{"formula": "deprotonation of [Mg(C2O4)(H2O)4] to [Mg(C2O4)(OH)(H2O)3]⁻ and H⁺ in aqueous solution", "case": "ligand, in any protonation state: oxalate", "xc": "LC-ωPBE-D3(BJ)/SMD//B3LYP-D4 with no outer waters and a literature proton hydration energy", "remark": "the same calculation in ωB97M-V/SMD missed its lab check; the method's mean absolute error on like measurements is 4.1 log units", "pKa value at 25 °C": 16.6}
{"formula": "magnesium oxide", "sg": "Fm-3m", "case": "defect pair of the H interstitial and a vacancy on the O sublattice (H_i–V_O), net charge +1 e", "xc": "DFT (r2SCAN)", "remark": "the H fills the vacancy", "average Bader charge of 6 Mg atoms 2.2 Å from the defect center [e]": 1.66, "average Bader charge of 9 O atoms 2.9 Å from the defect center [e]": -1.67}
{"formula": "homogeneous gas-phase protolytic reaction between Hf(CH3O)(OH)3 and H2O producing Hf(OH)4 and CH3OH", "xc": "ωB97X-D3(BJ)", "length of the first reactant's hafnium–oxygen bond undergoing reaction [Å]": 1.93, "Mayer bond order of the reacting Hf-O bond in the first reactant": 1.00, "Hf Hirshfeld charge (first reactant) [e]": 0.88, "internuclear distance of the reacting H–O bond in the second reactant [Å]": 0.96, "Mayer bond order of the second reactant's reacting hydrogen–oxygen bond": 1.00}
{"formula": "bare W(110)", "case": "C atom (bonded to 2 O and C, and to W of the surface) of intact adsorbed CF3COOH, coverage 0.88 per nm²", "xc": "r²SCAN+rVV10", "shortest C–O bond length [Å]": 1.43, "maximum C–O bond length [Å]": 1.45, "C-C bond distance [Å]": 1.52, "C(adsorbate)-W(surface) bond distance [Å]": 2.20, "vertical distance above the highest heavy atom of the adsorbate-free surface [Å]": 1.9}